DFT results

When Ta single atom on free-standing 1H-phase MoS₂ monolayer with one Nb dopant occupying one Mo site (activated state for permeation through the membrane) is calculated with r²SCAN+rVV10, the shortest Ta–Nb distance d_min is 2.85 Å and the energy required to deform the sheet is 7.60 eV.
We ran transition-state theory on rev-vdW-DF2//r²SCAN+rVV10 on the reaction O-[C3H9Si]* + Ru(EtCp)2 → O-Ru(EtCp)* + [C3H9Si]EtCp (Ru(EtCp)2 = bis(ethylcyclopentadienyl)ruthenium) at a full inhibitor layer of (diethylamino)trimethylsilane (bound by SiMe3(NEt2) + H* → SiC3H9* + C4H11N; 2.8 per nm²), less one molecule per cell, on a-SiO₂ slab with 4.1 surface OH per nm² (1.45 nm² periodic slab, gas held at 10 Pa) (remark: not checked against measurements; a higher saddle may lie on the way; from a constrained structure, not a true saddle; one patch of a glass that a learned potential made; the slab has a lower form; with estimated vibrations) and found that its common logarithm of the forward reaction rate coefficient (per second, from the adsorbed state) at 250 °C is -27.4.
When the Σ5 (210)[001] symmetric tilt grain boundary in fcc Cu (pulled along its normal at 0 K with the lateral lattice held, 30-site bicrystal 3.6 Å across at its narrowest with boundaries 12 Å apart, 450 eV cutoff, strain counted from the clean bicrystal's length, tension positive) is calculated with DFT (PBEsol), the tensile stress at 0% strain is 0.2 GPa, the tensile stress at 3% strain is 5.4 GPa, the tensile stress at 6% strain is 9.8 GPa, the tensile stress at 9% strain is 13.3 GPa, the tensile stress at 12% strain is 16.2 GPa and the tensile stress at 15% strain is 18.5 GPa.
When a B atom (in BCl2; bonded to 2 Cl, and to 2 O of the surface) of reacted BCl3 (split into BCl2 (on Al and O) and Cl (on Al)) on bare α-Al2O3(0001) (coverage 0.73 per nm²) is calculated with HSE06 ΔSCF on r²SCAN+rVV10 geometries (remark: its lab check passed, but had no case like this; other products may be lower), the B 1s binding energy (referenced to the vacuum level of the adsorbate-free surface, calibrated to one measured line) is 198.60 eV.
When AlMeCl2 adsorbed on bare Rh(111) (undissociated, 1.01 molecules/nm²) is calculated with r²SCAN+rVV10 (remark: this method missed its lab check; counts from the monomer, though the vapour can be largely dimers), the E_slab+ads − E_slab − E_ads,free is -2.42 eV.
When the reaction 3 RhH(PF3)4(g) + 4 SiH4(g) → Rh3Si4(s) + 12 PF3(g) + 19/2 H2(g) is calculated with ωB97M(2) with measured sublimation enthalpies and rev-vdW-DF2's formation energy of the solid (remark: the same calculation in ωB97M-V missed its lab check), the enthalpy of reaction at 298 K is 0.75 eV.
When C-for-O substitution with extra F near the interface of a-SiO₂ capping a-InGaZnO₄ (model 2) (distance from interface 1 into the amorphous InGaZnO₄: 4.0 Å) is calculated with r2SCAN meta-GGA (remark: one site in one model; includes a wider rearrangement of the stack; an unsure charge correction; not checked against measurements), the binding energy (positive if bound) relative to interstitial F 7.0 Å into the amorphous InGaZnO₄, Fermi level at the VBM of amorphous InGaZnO₄ is 0.99 eV, the binding energy (positive if bound) relative to interstitial F 7.0 Å into the amorphous InGaZnO₄, Fermi level at mid-gap of amorphous InGaZnO₄ is 1.53 eV and the binding energy versus interstitial F 7.0 Å into amorphous InGaZnO₄, positive if bound, n-type limit with E_F at the a-InGaZnO₄ CBM is 1.53 eV.
When the reaction BCl3(g) + H* → BCl2* + HCl(g) (exchange with a surface group; the two bonds swap partners) at a surface Si atom on (110) face of silicon capped with hydrogen atoms (1.25 nm² surface cell) is calculated with transition-state theory on HSE06-D3(BJ)//r²SCAN+rVV10 (remark: not checked against measurements), the lg(r/s⁻¹) per free surface site, gas → TS, 1 Torr, 400 °C is -9.7, the lg(r/s⁻¹) per free surface site, gas → TS, 1 Torr, 600 °C is -6.9, the lg(r/s⁻¹) per free surface site, gas → TS, 1 Torr, 800 °C is -5.1, the lg(r/s⁻¹) per free surface site, gas → TS, 1 Torr, 1000 °C is -3.8, the log10 of the rate coefficient in s⁻¹ for crossing the barrier out of the adsorbed state at 400 °C is -1.6 and the log10 of the rate coefficient in s⁻¹ for crossing the barrier out of the adsorbed state at 600 °C is 1.6.
When the reaction Si-H + HF → Si-F + H2 of one molecule with one Si-H bond in silicon-rich a-SiN:H ([H] = 13 at.%, cell composition Si₅₂N₅₆H₁₆) (at one 1.49 Å bond picked for a low transition state, with the attacked Si bonded to 1 H, 2 N and 1 Si, and the leaving H to 1 Si) is calculated with r²SCAN+rVV10 (remark: this method missed its lab check on reaction energies; the glass is a bond-switching model), the final-state energy relative to the free reactant molecule and pristine glass (by-product in the gas phase, negative if exoergic) is -1.52 eV.
We ran CCSD(T)//ωB97X-D3(BJ) on the gas-phase bond fission of CH₂FCHF₂ yielding CH₂FCF₂ + H (parent molecule: 1,1,2-trifluoroethane) (remark: not checked against measurements) and found that its dissociation energy at 0 K is 4.33 eV.
When the reaction SiH2Cl* → SiHCl* + H* on Ir(111) is calculated with optB88-vdW//rev-vdW-DF2 (remark: the same calculation in rev-vdW-DF2 missed its lab check; the saddle is mainly another motion than the bond's breaking), the activation energy from the adsorbed reactant is 0.10 eV.
When the gas-phase dissociation AlH(tBu) → AlH + tBu is calculated with CCSD(T)//ωB97X-D3(BJ) (remark: not checked against measurements), the dissociation energy at 0 K is 1.41 eV.
We ran r²SCAN-D4//ωB97X-D3(BJ) on the gas-phase dissociative ionization e⁻ + SiCpCl3 → SiCl3⁺ + Cp + 2 e⁻ (remark: not checked against measurements) and found that its 0 K thermochemical threshold energy is 10.87 eV.
When a Ni_{Si} center in sinoite (disilicon dinitride oxide) (lowest-energy configuration for each charge state) is calculated with r2SCAN meta-GGA (remark: the supercell may bias an open shell's anisotropy; not checked against measurements), the minimum eigenvalue of the elastic dipole tensor P(q = -1), electron chemical potential at the VBM (positive for a defect that expands the host) is 5.3 eV, the intermediate principal component of the defect elastic dipole in charge state -1, Fermi energy at the valence-band maximum, positive for a defect that expands the host is 8.3 eV and the elastic dipole tensor, max. principal value (q = -1, E_F at VBM, > 0 for expansion) is 11.4 eV.
We ran DFT (PBEsol) on a rutile TiO₂ supercell (16 formula units) containing 1 oxygen vacancy and 2 Al substituting for Ti (lowest arrangement found, (110) film strained 50% of the way to the lattice of IrO2, space group Cm, the ideal rutile cell's axes a ≤ b, single domain at 0 K and fixed strain) (remark: the same calculation in r2SCAN+rVV10 missed its lab check; the rutile cell can't hold a distortion that may lower it; for one orientation of the dopants; the cell is polar, so this may be a frozen ferroelectric's response; r2SCAN+rVV10 missed a lab check of how strain shifts anatase's soft mode; undoped rutile TiO2 comes out much too soft) and found that its out-of-plane induced polarization at 1 MV/cm (softer sense) is 5.91 μC cm⁻² and its stored energy density U (E = 1 MV/cm, out of plane, softer polarity) is 2.95 J/cm³.
We ran RPBE on r²SCAN+rVV10 geometries on Al adatom on free-standing graphene with a divacancy having 4 edge C atoms substituted by O (remark: not checked against measurements) and found that its energy barrier for passing through the monolayer from its lowest-energy site is 1.48 eV.